Simulation summary

## ordered ZnSn₀.₅Si₀.₅N₂ in Pc
PET-OMAD-S (machine-learned potential) results
atomic volume: 12 Å³/atom